Calculated properties

BiAsTe3 [Pnma]
functional: HSE06
calculated minimum direct band gap: 1.13 eV
calculated SOC-corrected band gap: 0.45 eV

Ag₃GeTe₄ [I-42m], (100)-oriented surface
functional: r2SCAN+rVV10
remark: perhaps lowered by a distortion
specific surface energy: 0.4 J/m2

HgSc₃S [Pnma], (201)-oriented surface
functional: r2SCAN+rVV10
work function φ: 3.3 eV

NbSn₁₆Ca₇O₃₂ [Cm]
functional: r²SCAN
V/N: 15 Å^3/atom

half-Heusler ZnLiAs, (110)-oriented surface
functional: r²SCAN
remark: on (110), next to As, Li and Zn
E_ads(dissociated H₂, adjacent fragments, r2SCAN): 0.38 eV

Y₃LaO₆ [Ia-3]
functional: r2SCAN+rVV10
modulus of rigidity: 59 GPa
Young's modulus (Y): 155 GPa

Au₅Pd₆As [Immm]
functional: r²SCAN
enthalpy of formation: -0.2 eV/atom

Ba2Ta2O7 [Cmcm]
functional: r2SCAN+rVV10
crystal density: 7.77 g/cm^3
energy relative to competing phases: 20 meV per atom
cohesive energy of the solid: 7.08 eV/atom

Hf4MnN2 [Cmcm], neutral N vacancy, N-rich
functional: r²SCAN
formation enthalpy: 4.2 eV

FeHfSi₂ [Immm], (001)-oriented surface
functional: r²SCAN
ΔE_F* (r2SCAN): -1.988 eV

GeSiSe₃ [C2/m]
functional: HSE06
calculated minimum direct band gap: 1.46 eV
calculated SOC-corrected band gap: 1.42 eV

Ni7PdSi8 [P-1], (110) surface, no spin
functional: r²SCAN
specific surface energy: 1.9 J/m2

O3-CrNaO₂ [R-3m], neutral vacancy on the chromium sublattice
functional: r2SCAN+U
vacancy-induced change in total magnetic moment: 0.00 Bohr magnetons

InTlSe₂ [I4/mcm]
functional: HSE06+D3
enthalpy of formation: -0.6 eV/atom

Mo₂Ba₄LiN₇ [P2/c]
functional: r²SCAN
crystal density: 5.46 g/cm^3
energy relative to competing phases: -37 meV per atom
cohesive energy of the solid: 4.93 eV/atom

Ir₄Mn [I4/m]
functional: r²SCAN
maximum local magnetic moment: 3.54 Bohr magnetons
saturation magnetisation μ_0M_s: 0.00 T
Fermi-level spin polarization magnitude: 0.00 %
energetic preference for ferromagnetism over the lowest-lying alternative ordering: -110 meV per magnetic atom